Calculated properties

CoIr (213) [No. 141] | DFT (r2SCAN) | E_surf 2.4 J m-2
CsFeO2 [P213] | hybrid DFT (HSE06) | mass per unit volume 4.85 g/cm³
GaGe4NbRb12S18 [No. 8] | r2SCAN+rVV10 | mass per unit volume 3.13 g/cm³ | energy relative to competing phases 40 meV per atom | cohesive energy per atom 3.72 eV per atom
CMo2 [No. 58] | DFT (r2SCAN) | bulk modulus K 307 GPa; vs measured: CMo2 (phase not stated): bulk modulus = 307 GPa
CuNiO3 [No. 65] | DFT (r2SCAN) | bulk modulus K 211 GPa
BiFe3O6 [No. 15] | r2SCAN+U+rVV10 | largest atomic magnetic moment 3.91 Bohr magnetons | net magnetization 0.00 T | energy change from FM to the most stable non-FM ordering -241.9 meV per magnetic atom
B24LiMn2Si4 [No. 1] | DFT (r2SCAN) | bulk modulus K 173 GPa
Ru3Bi5 [P21/m] | r2SCAN+rVV10 | volume per atom 26 Å³/atom
Co7NiPt2 [No. 123] | DFT (r2SCAN) | bulk modulus K 210 GPa
CaSbSi2 [No. 12] | DFT (r2SCAN) | total magnetic moment per atom 0.0 μ_B/atom
P2PdZn (010) [No. 29] | DFT (r2SCAN) | work function 4.9 eV
CuPtSe2 [No. 12] | r2SCAN+rVV10 | mass per unit volume 9.07 g/cm³ | energy relative to competing phases 130 meV per atom | cohesive energy per atom 4.12 eV per atom | DOS at the Fermi level 0.24 per eV per atom
AlGeMgN3 [No. 160] | DFT (r2SCAN) | mass per unit volume 4.04 g/cm³ | energy relative to competing phases 199 meV per atom | cohesive energy per atom 4.76 eV per atom
Te5Ti4 [No. 2] | PET-OMat, harmonic, on a structure that the potential relaxed and DFT didn't | lowest zone-center optical phonon frequency (MLIP, imaginary shown as negative) 45 cm⁻¹ | maximum phonon frequency at Γ from a machine-learned interatomic potential (no NAC) 250 cm⁻¹ | lowest phonon frequency at cell-doubling wavevectors from a machine-learning potential (negative if imaginary) -15 cm⁻¹ | frequency of the most unstable phonon mode with a machine-learned interatomic potential (negative, or 0 if all modes are stable) -15 cm⁻¹ | phonon ω_max (MLIP) 253 cm⁻¹
Ag2CoGe2Te5 [No. 29] | r2SCAN+rVV10 (remark: the magnetic order is undecided) | largest atomic magnetic moment 1.19 Bohr magnetons | net magnetization 0.05 T | Fermi-level spin polarization magnitude 48 % | energy change from FM to the most stable non-FM ordering 0.0 meV per magnetic atom
CdGeLi2 [No. 216] | r2SCAN+D4 | volume per atom 16 Å³/atom